First-principles data

Compound, Case, Functional, Remark, Result
C on O's site with added H near the interface of amorphous Al2O3 on amorphous InGaZn4O7, 0.3 Å into the amorphous Al2O3 from interface 1, HSE06, one site in one model; one charge is only metastable; the passivant doesn't stay bonded at the defect; a nearby site is lower; a lower state of another sort isn't counted; includes a wider rearrangement of the stack; an unsure charge correction; this method missed its lab check, (+7/+6) charge transition level above the a-InGaZn₄O₇ VBM 2.62 eV
near-interface N_O in an a-HfO₂/a-InGaZn₄O₇ stack, "4.0 Å into the amorphous InGaZn4O7 from interface 2, at a site bonded to 1 Ga + 2 Zn", HISS, one site in one model; a metastable level in HSE06; not converged with the cell's size; the same calculation in HSE06 missed its lab check, (+3/+2) charge transition level above the a-InGaZn₄O₇ VBM 1.25 eV